Formula	Space group	System	Theory	V/N [Å³ per atom]
ordered K0.5Na0.5BiHf2O6	Pmm2	+0.5% (100) biaxial strain	PBEsol	13.9